Simulation summary

| compound | system | functional | remark | Fermi level, counted upwards from the conduction band minimum, at which the ion takes two electrons and parts into a neutral O vacancy and a distant ion (charge +1) [eV] |
|---|---|---|---|---|
| substitutional Cl at the O site in low-density amorphous InGaZnO4 (ρ = 4.75 g/cm³) | at an O site originally bonded to Zn at 2.06 Å, In at 2.07 Å, In at 2.09 Å | HSE | a learned potential made the glass; not checked against measurements; one site in one model; includes a lasting rearrangement of the glass | -0.65 |
| F on O's site in amorphous In-Ga-Zn oxide (In:Ga:Zn = 5:1:3) | at an O site originally bonded to Zn at 2.06 Å, In at 2.09 Å, In at 2.12 Å, In at 2.46 Å | r²SCAN | a learned potential made the glass; not checked against measurements; one site in one model | 1.13 |
| substitutional F on the O site in amorphous Ga-Zn-O (Ga:Zn = 5:1) | at an O site originally bonded to Ga at 1.84 Å, Ga at 1.92 Å, Ga at 1.96 Å | HSE | a learned potential made the glass; not checked against measurements; one site in one model | 0.27 |
| Cl on O's site in amorphous In-Ga-Zn oxide (In:Ga:Zn = 2:3:1) | at an O site originally bonded to Ga at 1.83 Å, In at 2.01 Å, In at 2.33 Å | r²SCAN | a learned potential made the glass; not checked against measurements; one site in one model | -0.20 |
| substitutional F on the O site in amorphous In-Zn-O (In:Zn = 1:1) | at an O site originally bonded to Zn at 1.87 Å, Zn at 1.95 Å, In at 2.03 Å | DD-PBE0 | a learned potential made the glass; not checked against measurements; one site in one model | -0.02 |
| substitutional fluorine impurity (F_O) in amorphous In-Ga-Zn-O of composition In:Ga:Zn = 2:1:3 | at an O site originally bonded to Ga at 1.78 Å, Zn at 1.88 Å, Zn at 1.97 Å | HSE06 (relaxed in HSE06) | a learned potential made the glass; not checked against measurements; one site in one model | 0.60 |
| substitutional fluorine impurity (F_O) in amorphous In-Ga-Zn-O of composition In:Ga:Zn = 1:1:4 | at an O site originally bonded to Ga at 1.82 Å, Zn at 1.89 Å, Zn at 1.92 Å | HISS | a learned potential made the glass; not checked against measurements; one site in one model | 0.22 |
| F on O's site in amorphous In-Ga oxide (In:Ga = 3:1) | at an O site originally bonded to Ga at 1.85 Å, In at 2.17 Å, In at 2.31 Å, In at 2.32 Å | DD-PBE0 | a learned potential made the glass; not checked against measurements; one site in one model | 0.60 |